elementary step CH3CH2I* → CH3CHI* + H* on I-covered Ir(111) with 4.8 preadsorbed I atoms per nm², 1.03 nm² of surface per periodic cell by harmonic transition-state theory on r²SCAN+rVV10//rev-vdW-DF2 (remark: the same calculation in rev-vdW-DF2 missed its lab check on clean surfaces' barriers; an adsorbed state may be short-lived) => log10 of the backward rate constant in site⁻¹ s⁻¹ at 300 °C and unit coverages 5.5
the reaction SiH2I2* → SiHI2* + H* on Co/Si-terminated CoSi(100) precovered with 1.9 (EtCp) per nm², 1.56 nm² cell by harmonic transition-state theory on r²SCAN+rVV10//rev-vdW-DF2 (remark: the same calculation in rev-vdW-DF2 missed its lab check on clean surfaces' barriers; the slab's lower magnetic state isn't used) => log10 of the backward rate constant in site⁻¹ s⁻¹ at 300 °C and unit coverages 10.9, log10 of the reactive sticking probability at 300 °C, assuming no blocking by the layer 0.0
elementary step SiH2I2* → SiHI2* + H* on the Si termination of C54-TiSi2(111) at 8.8 nm⁻² Si precoverage, 1.36 nm² of surface per periodic cell by harmonic transition-state theory on RPBE//rev-vdW-DF2 => log10 of the backward rate constant in site⁻¹ s⁻¹ at 300 °C and unit coverages -0.1, log10 of the reaction probability per gas-surface collision at 300 °C -15.0
the reaction SiH3N(CH3)2* → N(CH3)2* + SiH3* on Si-terminated MnP-type RhSi(011) (axes b < a < c) precovered with 12.6 Si per nm², 1.58 nm² cell by harmonic transition-state theory on RPBE//rev-vdW-DF2 (remark: the surface itself rearranges; the search may have missed a lower arrangement of the layer; DFT didn't follow the whole path) => log10 of the backward rate constant in site⁻¹ s⁻¹ at 300 °C and unit coverages 2.1, log10 of the reaction probability per gas-surface collision at 300 °C -12.7
reaction Ni(tmeda)(C2H4)Cl* → Ni(tmeda)Cl* + C2H4* on Al-terminated NiAl(100), tmeda: tetramethylethylenediamine by harmonic transition-state theory on RPBE//rev-vdW-DF2 (remark: an earlier saddle may be higher; further bonds break past the saddle) => log10 of the backward rate constant in site⁻¹ s⁻¹ at 300 °C and unit coverages -3.4
reaction Rh(MeCp)(chd)* + O* → Rh(cyclo[C(CH2)CHCHCHCH])(chd)* + OH* on Rh(100), chd: 1,3-cyclohexadiene by harmonic transition-state theory on RPBE//rev-vdW-DF2 (remark: an adsorbate's ring lies on the surface, and has nearly left its metal) => log10 of the backward rate constant in site⁻¹ s⁻¹ at 300 °C and unit coverages -10.3
the reaction Al(CH3)* → Al* + CH3* on Al/Ir-terminated IrAl(110) precovered with 9.8 Al per nm², 1.02 nm² cell by harmonic transition-state theory on r²SCAN+rVV10//rev-vdW-DF2 (remark: the same calculation in rev-vdW-DF2 missed its lab check on clean surfaces' barriers; the search may have missed a lower arrangement of the layer) => log10 of the backward rate constant in site⁻¹ s⁻¹ at 300 °C and unit coverages 7.2
Mo(N(CH3)2)4* → Mo(N(CH3)2)3* + N(CH3)2* on C-precovered Mo(321) (7.2 C nm⁻²), 1.67 nm² of surface per periodic cell by harmonic transition-state theory on optB88-vdW//rev-vdW-DF2 (remark: the same calculation in rev-vdW-DF2 missed its lab check on clean surfaces' barriers; the surface itself rearranges) => log10 of the backward rate constant in site⁻¹ s⁻¹ at 300 °C and unit coverages -12.1, log10 of the reactive sticking probability at 300 °C, assuming no blocking by the layer 0.0
the reaction SiH2Cl2* → SiH2Cl* + Cl* on Ni-terminated δ-Ni2Si(100) (axes b < a < c) precovered with 5.7 CO per nm², 1.05 nm² cell by harmonic transition-state theory on RPBE//rev-vdW-DF2 (remark: the layer rearranges into a higher form than its reference, and a lower one may exist; the barrier may be too high, as the path starts above the reactants' lowest state; the saddle has no imaginary mode on a rigid slab; the barrier may be too low, as DFT didn't follow the whole path) => log10 of the backward rate constant in site⁻¹ s⁻¹ at 300 °C and unit coverages 3.0
reaction CNH* → NH* + C* on Al/Cu-terminated θ-CuAl2(101) by harmonic transition-state theory on rev-vdW-DF2 (remark: this method missed its lab check on barriers; the surface itself rearranges) => log10 of the backward rate constant in site⁻¹ s⁻¹ at 300 °C and unit coverages -0.8
surface dissociation step CH3CNC(CH2)CH2* + * → CH2C(CH2)NCCH2* + H* on Co/Si-terminated CoSi2(110) by harmonic transition-state theory on optB88-vdW//rev-vdW-DF2 (remark: the same calculation in rev-vdW-DF2 missed its lab check on barriers) => log10 of the backward rate constant in site⁻¹ s⁻¹ at 300 °C and unit coverages 9.1
elementary step SiH4* → SiH3* + H* on O-covered Ru(10-15) with 8.9 preadsorbed O atoms per nm², 1.35 nm² of surface per periodic cell by harmonic transition-state theory on rev-vdW-DF2 (remark: this method missed its lab check on clean surfaces' barriers; the layer rearranges into a higher form than its reference, and a lower one may exist; the search may have missed a lower arrangement of the layer; the saddle is mainly another motion than the bond's breaking) => log10 of the backward rate constant in site⁻¹ s⁻¹ at 300 °C and unit coverages 3.9, log10 of the reactive sticking probability at 300 °C, assuming no blocking by the layer 0.0
the reaction CHNH* → CNH* + H* on Si/Ti-terminated Ti5Si3(0001) by harmonic transition-state theory on RPBE//rev-vdW-DF2 (remark: the program warned about an electronic state; an adsorbed atom has sunk below the surface; the barrier may be too low, as DFT didn't follow the whole path) => log10 of the backward rate constant in site⁻¹ s⁻¹ at 300 °C and unit coverages -0.1
reaction Si(CH3)3(OCH(CH2N(CH3)2)(CH3))* → dmap* + Si(CH3)3* on Cu(111), dmap: 1-dimethylamino-2-propoxide by harmonic transition-state theory on RPBE//rev-vdW-DF2 => log10 of the backward rate constant in site⁻¹ s⁻¹ at 300 °C and unit coverages -1.6, log10 of the reaction probability per gas-surface collision at 300 °C -34.6
the reaction CNH* → CN* + H* on Si-terminated IrSi(011) (axes b < a < c) precovered with 15.3 Si per nm², 1.57 nm² cell by harmonic transition-state theory on r²SCAN+rVV10//rev-vdW-DF2 (remark: the same calculation in rev-vdW-DF2 missed its lab check on clean surfaces' barriers; the surface itself rearranges; the barrier may be far too high, as the path may not begin at the reactant's lowest pose; the layer is metastable) => log10 of the backward rate constant in site⁻¹ s⁻¹ at 300 °C and unit coverages -1.8
Co(CH2CHCH2)(CO)2(ads) → Co(CO)2(ads) + CH2CHCH2(ads) on mixed-terminated (Al/Co) CoAl(110) by harmonic transition-state theory on r²SCAN+rVV10//rev-vdW-DF2 (remark: the same calculation in rev-vdW-DF2 missed its lab check on barriers; a ligand is bound by another atom than usual; the energy of spin polarization is rev-vdW-DF2's; no saddle was found on the path; the slab's lower magnetic state isn't used) => log10 of the backward rate constant in site⁻¹ s⁻¹ at 300 °C and unit coverages 5.1